First-principles data

At the r²SCAN+rVV10 level, a (010)-oriented FeBi2F8 surface in C2/m, #12 (3.7 Å slab) shows an electron affinity of 3.2 eV. At the TASK level, Mg_Ga^{×} in MgZnGa2Al2O8 in Imm2, #44 (28-atom supercell) shows a calculated largest gap near EF of 5.665 eV and a calculated HOMO-LUMO energy gap ΔEHL of 0.000 eV. According to WC, S substituting for O (site 1 of 3) in La2Si2O7 in C2/m (1 in 21) has a calculated largest gap near EF of 4.006 eV and a calculated HOMO-LUMO energy gap ΔEHL of 4.006 eV. According to DFT (LDA), NbVCrCo in I4/mmm, #139 (remark: doubtful: it includes the strain energy of another functional's geometry) has an enthalpy of formation of 0.0 eV atom⁻¹.